First-principles data

Crystal & Symmetry & Theory & Remark & Alloy formation enthalpy from the I41/amd parent compounds NaBiS₂ and NaBiSe₂ [meV atom⁻¹] \\
\hline
NaBiSeS & I4₁md, No. 109 & SevenNet-l3i5 (machine-learned potential) & doubtful: the cell and its end members may not have kept one structure & 9.055 \\